Formula; System; Method; Remark; Result
w-GaN:Lu with Lu at 33.3% of cation sites; (0001) film, equibiaxial strain +1%, one SQS realization (Ga32Lu16N48), single polarization domain; r²SCAN+rVV10; this method missed its lab check; d33,f along the film normal 9.77 pm/V
Sr-doped polar orthorhombic ZrO2 (Pca2₁) with Sr on 3.12% of cation sites and charge-compensating vacancies on 1.56% of O sites; one Zr31SrO63 quasi-random supercell as a single-domain (111) film, equibiaxial strain of 0%, Voigt axes set with 1 on the long axis and 3 on the polarization vector counted from the fluorite structure; r²SCAN; not checked against measurements; d33,f along the film normal -3.11 pm/V
polar orthorhombic (Pca21) ZrO2 with Gd on 6.25% of the cation sites and compensating vacancies on 1.56% of the O sites; (001) film at +1% biaxial strain, one quasi-random Zr30Gd2O63 cell, single domain, axis 1 the long one and 3 along the polarization as counted from fluorite; LDA; not checked against measurements; d33,f along the film normal -4.67 pm/V
polar orthorhombic (Pca21) Hf0.5Zr0.5O2 with Al on 6.25% of the cation sites and W on 3.12% of the cation sites; stress-free, one quasi-random Zr15Hf14Al2WO64 cell, single domain, axis 1 the long one and 3 along the polarization as counted from fluorite; r²SCAN; not checked against measurements; d33,f of a substrate-clamped film along the c axis -5.50 pm/V
Sr-doped polar orthorhombic HfO2 (Pca2₁) with Sr on 6.25% of cation sites and charge-compensating vacancies on 3.12% of O sites; one Hf30Sr2O62 quasi-random supercell as a single-domain (111) film, equibiaxial strain of 0%, Voigt axes set with 1 on the long axis and 3 on the polarization vector counted from the fluorite structure; PBEsol; not checked against measurements; d33,f along the film normal -3.10 pm/V
w-GaN:B with B at 16.7% of cation sites; (0001) film, equibiaxial strain 0%, one SQS realization (Ga40B8N48), single polarization domain; r²SCAN+rVV10; "this method missed its lab check; functionals disagree widely"; d33,f along the film normal -0.06 pm/V
Gd-doped polar orthorhombic HfO2 (Pca2₁) with Gd on 6.25% of cation sites and charge-compensating vacancies on 1.56% of O sites; one Hf30Gd2O63 quasi-random supercell as a single-domain (001) film, equibiaxial strain of +2%, Voigt axes set with 1 on the long axis and 3 on the polarization vector counted from the fluorite structure; PBEsol; not checked against measurements; d33,f along the film normal -5.88 pm/V
polar orthorhombic (Pca21) HfO2 with Al on 6.25% of the cation sites and compensating vacancies on 1.56% of the O sites; (111) film at -2% biaxial strain, one quasi-random Hf30Al2O63 cell, single domain, axis 1 the long one and 3 along the polarization as counted from fluorite; r²SCAN+rVV10; "not checked against measurements; the polar phase is strongly distorted"; d33,f along the film normal -4.03 pm/V
Lu-doped polar orthorhombic HfO2 (Pca2₁) with Lu on 6.25% of cation sites and charge-compensating vacancies on 1.56% of O sites; one Hf30Lu2O63 quasi-random supercell as a single-domain (001) film, equibiaxial strain of 0%, Voigt axes set with 1 on the long axis and 3 on the polarization vector counted from the fluorite structure; r²SCAN+rVV10; not checked against measurements; d33,f along the film normal -3.20 pm/V
magnesium- and zirconium-codoped wurtzite GaN, with 16.7% and 16.7% of cation sites occupied, respectively; (0001) film, equibiaxial strain 0%, one SQS realization (Ga32Mg8Zr8N48), single polarization domain; r²SCAN; the same calculation in r2SCAN+rVV10 missed its lab check; d33,f along the film normal 6.97 pm/V
w-Al0.67Sc0.33N:B with B at 16.7% of cation sites; (0001) film, equibiaxial strain +2%, one SQS realization (Al24Sc16B8N48), single polarization domain; r²SCAN; the same calculation in r2SCAN+rVV10 missed its lab check; d33,f along the film normal 16.32 pm/V
wurtzite Zn0.67Mg0.33O with Sn on 2.08% of the cation sites and compensating vacancies on 2.08% of the cation sites; stress-free, one quasi-random Zn30Mg16SnO48 cell, single domain; HSE06; "the same calculation in r2SCAN+rVV10 missed its lab check; linear only in small strains; functionals disagree widely"; d33,f of a substrate-clamped film along the c axis 11.20 pm/V
Gd,Ga-codoped polar orthorhombic (Pca2_1) ZrO2 with Gd on 6.25% and Ga on 6.25% of the cation sites and compensating vacancies on 3.12% of the O sites; σ = 0, Zr28Gd2Ga2O62 SQS (one configuration), monodomain, direction 1 = longest axis, direction 3 = +P defined from the fluorite structure; HSE06; "not checked against measurements; functionals disagree widely"; d33,f of a substrate-clamped film along the c axis 9.65 pm/V
w-AlN:Sc with Sc at 25% of cation sites; (0001) film, equibiaxial strain +2%, one SQS realization (Al36Sc12N48), single polarization domain; LDA; not checked against measurements; d33,f along the film normal 18.39 pm/V
zinc- and hafnium-codoped wurtzite AlN, with 8.33% and 8.33% of cation sites occupied, respectively; (0001) film, equibiaxial strain -2%, one SQS realization (Al40Zn4Hf4N48), single polarization domain; PBEsol; the same calculation in r2SCAN+rVV10 missed its lab check; d33,f along the film normal 4.25 pm/V
AlN (wurtzite), Si content 6.25% of cation sites, compensating cation vacancies 2.08% of cation sites; (0001) film, equibiaxial strain -2%, one SQS realization (Al44Si3N48), single polarization domain; LDA; the same calculation in r2SCAN+rVV10 missed its lab check; d33,f along the film normal 3.13 pm/V
La-doped polar orthorhombic ZrO2 (Pca2₁) with La on 6.25% of cation sites and charge-compensating vacancies on 1.56% of O sites; one Zr30La2O63 quasi-random supercell as a single-domain (111) film, equibiaxial strain of +1%, Voigt axes set with 1 on the long axis and 3 on the polarization vector counted from the fluorite structure; r²SCAN; not checked against measurements; d33,f along the film normal -2.64 pm/V
zinc- and hafnium-codoped wurtzite GaN, with 8.33% and 8.33% of cation sites occupied, respectively; (0001) film, equibiaxial strain -2%, one SQS realization (Ga40Zn4Hf4N48), single polarization domain; PBEsol; the same calculation in r2SCAN+rVV10 missed its lab check; d33,f along the film normal 2.07 pm/V
polar orthorhombic (Pca21) Hf0.5Zr0.5O2; one Hf16Zr16O64 quasi-random supercell as a single-domain (011) film, equibiaxial strain of -2%, Voigt axes set with 1 on the long axis and 3 on the polarization vector counted from the fluorite structure; LDA; not checked against measurements; d33,f along the film normal -1.15 pm/V
wurtzite GaN with Sc on 50% of the cation sites; (0001) film at +1% biaxial strain, one quasi-random Ga24Sc24N48 cell, single domain; r²SCAN; the same calculation in r2SCAN+rVV10 missed its lab check; d33,f along the film normal 22.25 pm/V
Sc-doped polar orthorhombic HfO2 (Pca2₁) with Sc on 12.5% of cation sites and charge-compensating vacancies on 3.12% of O sites; one Hf28Sc4O62 quasi-random supercell as a single-domain (001) film, equibiaxial strain of +2%, Voigt axes set with 1 on the long axis and 3 on the polarization vector counted from the fluorite structure; LDA; not checked against measurements; d33,f along the film normal -4.02 pm/V
wurtzite AlN with Zn on 16.7% of the cation sites and Hf on 16.7% of the cation sites; (0001) film at 0% biaxial strain, one quasi-random Al32Zn8Hf8N48 cell, single domain; PBEsol; the same calculation in r2SCAN+rVV10 missed its lab check; d33,f along the film normal 9.12 pm/V
polar orthorhombic (Pca21) ZrO2; (111) film at +1% biaxial strain, single domain, axis 1 the long one and 3 along the polarization as counted from fluorite; LDA; not checked against measurements; d33,f along the film normal -1.31 pm/V
w-GaN:La with La at 16.7% of cation sites; (0001) film, equibiaxial strain +2%, one SQS realization (Ga40La8N48), single polarization domain; PBEsol; the same calculation in r2SCAN+rVV10 missed its lab check; d33,f along the film normal 4.91 pm/V
polar orthorhombic Hf0.5Zr0.5O2 (space group Pca2_1) with 12.5% of the cations replaced by La and 12.5% by Ta; σ = 0, Hf12Zr12La4Ta4O64 SQS (one configuration), monodomain, direction 1 = longest axis, direction 3 = +P defined from the fluorite structure; LDA; not checked against measurements; d33,f of a substrate-clamped film along the c axis -6.48 pm/V
w-Al0.67Sc0.33N:Ga with Ga at 16.7% of cation sites; (0001) film, equibiaxial strain -2%, one SQS realization (Al24Sc16Ga8N48), single polarization domain; r²SCAN; the same calculation in r2SCAN+rVV10 missed its lab check; d33,f along the film normal 5.65 pm/V
wurtzite AlN:O with 6.25% anion-site substitution and 2.08% of cation sites vacant for charge compensation; (0001) film at -1% biaxial strain, Al47N45O3 cell, single domain; LDA; the same calculation in r2SCAN+rVV10 missed its lab check; d33,f along the film normal 3.75 pm/V
wurtzite AlN with Zn on 8.33% of the cation sites and Zr on 8.33% of the cation sites; (0001) film at 0% biaxial strain, one quasi-random Al40Zn4Zr4N48 cell, single domain; PBEsol; the same calculation in r2SCAN+rVV10 missed its lab check; d33,f along the film normal 6.30 pm/V
w-AlN:Sc with Sc at 41.7% of cation sites; (0001) film, equibiaxial strain +1%, one SQS realization (Al28Sc20N48), single polarization domain; r²SCAN; "not checked against measurements; functionals disagree widely"; d33,f along the film normal 21.31 pm/V
wurtzite GaN with Gd on 16.7% of the cation sites; (0001) film at +1% biaxial strain, one quasi-random Ga40Gd8N48 cell, single domain; PBEsol; the same calculation in r2SCAN+rVV10 missed its lab check; d33,f along the film normal 5.51 pm/V
polar orthorhombic (Pca21) ZrO2 with Ti on 6.25% of the cation sites; (001) film at -3% biaxial strain, one quasi-random Zr30Ti2O64 cell, single domain, axis 1 the long one and 3 along the polarization as counted from fluorite; PBEsol; "not checked against measurements; functionals disagree widely"; d33,f along the film normal -1.09 pm/V
polar orthorhombic (Pca21) Hf0.5Zr0.5O2 with Ga on 12.5% of the cation sites and compensating vacancies on 3.12% of the O sites; (001) film at 0% biaxial strain, one quasi-random Hf14Zr14Ga4O62 cell, single domain, axis 1 the long one and 3 along the polarization as counted from fluorite; r²SCAN; "not checked against measurements; the polar phase is strongly distorted"; d33,f along the film normal -3.28 pm/V